First-principles data

formula; case; method; remark; result
hydroxylated bixbyite Y2O3(111), with 3.1 bridging OH per nm², after adsorbing 4.1 HCl per nm²; 1.94 nm² cell; r²SCAN+rVV10; "a rebuilt layer, which a real surface needn't reach; from a provisional projection"; "back-bond strength as mean ICOHP before modification, Y–O bonds that stay intact at surface Y bonding to 1 added Cl -3.55 eV; ICOHP_avg,after of retained Y–O back bonds for surface Y coordinated by 1 added Cl -3.22 eV"
initially bare rutile SnO2(110), after replacing 0.8 O per nm² by 2 Br each; 1.29 nm² cell; r²SCAN+rVV10; "from a provisional projection; sensitive to the slab's thickness"; "back-bond strength as mean ICOHP before modification, Sn–O bonds that stay intact at surface Sn bonding to 1 added Br -4.54 eV; ICOHP_avg,after of retained Sn–O back bonds for surface Sn coordinated by 1 added Br -4.57 eV"
bare hexagonal La2O3(0001) after exchange of 0.8 O/nm², each for 2 Cl; 1.20 nm² cell; r²SCAN+rVV10; from a provisional projection; "back-bond strength as mean ICOHP before modification, La–O bonds that stay intact at surface La bonding to 1 added Cl -3.12 eV; ICOHP_avg,after of retained La–O back bonds for surface La coordinated by 1 added Cl -3.29 eV"